Simulation summary

Ga5Sr (P6/mmm, no. 191), (11-20)-oriented surface; r²SCAN+rVV10; work function: 4.06 eV
Ni7Mn (P4/mmm, no. 123), (112)-oriented surface; DFT-r2SCAN; work function: 4.80 eV
Sc4Te4Se (C2/m, no. 12), (201)-oriented surface; r²SCAN+rVV10; work function: 4.04 eV
InNi2Tm2 (Cmmm, no. 65), (041)-oriented surface, spin-unpolarized; DFT-r2SCAN; work function: 3.68 eV
MnZrAs (Pnma, no. 62), (210)-oriented surface; r²SCAN+rVV10; work function: 4.01 eV
Cr2W (I4/mmm, no. 139), (110)-oriented surface; DFT-r2SCAN; work function: 4.78 eV
FeTaAs (Pnma, no. 62), (101)-oriented surface; DFT-r2SCAN; work function: 4.12 eV
InZnPt6 (P4/mmm, no. 123), (111)-oriented surface; DFT-r2SCAN; work function: 4.88 eV
fcc Fe (Fm-3m, no. 225), (100)-oriented surface; DFT-r2SCAN; work function: 4.55 eV; vs observed: Fe (γ, Fm-3m): work function 4.68 eV (photoelectric)
AlTlSc4 (P-6m2, no. 187), (11-24)-oriented surface; DFT-PBEsol; work function: 3.74 eV
VCr2Si6 (C222), (201) surface; DFT-r2SCAN; work function: 4.44 eV
Au3CaLi2 (P6_3/mmc, no. 194), (10-14)-oriented surface; DFT-r2SCAN; work function: 3.00 eV
Ti3HfN (C2/m, no. 12), (20-1)-oriented surface; DFT-r2SCAN; work function: 3.04 eV
Ga2Co3Ge2 (R-3m, no. 166), (11-20)-oriented surface, spin-unpolarized; r²SCAN+rVV10; work function: 4.80 eV
Sr3Ir (Pnma), (010) surface; r²SCAN+rVV10; work function: 2.62 eV
CuIrLa (Imma, no. 74), (101)-oriented surface; DFT-r2SCAN; work function: 2.68 eV